BaVS2H (P4/mmm) / r2SCAN / D_calc 4.410 g/cm3 / average nearest-neighbour interatomic distance 2.415 Å / unit cell dimension a 4.842 Å / unit-cell edge length c 4.069 Å / ⟨d_NN⟩ (S site, 2-fold coordination) 2.421 Å
Li2CdSiS2Se2 (Cc) / r2SCAN / D_calc 3.532 g/cm3 / average nearest-neighbour interatomic distance 2.297 Å / unit cell dimension a 11.23 Å / b-axis lattice constant 7.939 Å / unit-cell edge length c 7.940 Å / angle between the a and c axes of the conventional cell 90.72 deg